orthorhombic PbZn4S3Se2 (Imm2)
functional: r²SCAN
volume: 23.4 Å³/atom

monoclinic TaWCr2C4 (C2/m)
functional: r²SCAN
remark: doubtful
volume: 10.0 Å³/atom

rhombohedral MgHg3S2Se2 (R-3m), fixed MgPb3S2Se2 cell
functional: DFT-LDA
density of states within about 0.2 eV of the Fermi level: 0.522 states/eV per atom

cubic LiSe2 (Pa-3)
functional: GGA-PBEsol
volume: 20.5 Å³/atom